DFT results

1. monoclinic ZrO2 (space group P21/c), interstitial Zr, charge +4, atom: Zr with 7 O at 2.08 to 2.22 Å, 3.3 Å from the defect: PBEsol ΔSCF on r2SCAN geometries (remark: such values missed their lab check, which had only other elements) core-level Zr 3d binding-energy shift (relative to the perfect crystal) 0.79 eV
2. HfZrO4 (space group Pc), F on O's site next to a vacancy of O, polar orthorhombic phase, Hf and Zr in alternate (001) planes, charge -3, on the O site with 2 Hf at 2.04 to 2.13 Å and 1 Zr at 2.17 Å and the O site with 2 Zr at 2.04 to 2.16 Å and 1 Hf at 2.13 Å, atom: Zr with 5 O at 2.21 to 2.75 Å, 1 F at 2.23 Å and 1 Zr at 3.04 Å, 1.7 Å from the defect: PBEsol ΔSCF on r2SCAN geometries (remark: such values missed their lab check, which had only other elements; less sure, as charge may have moved towards the hole) core-level Zr 3d binding-energy shift (relative to the perfect crystal) -3.09 eV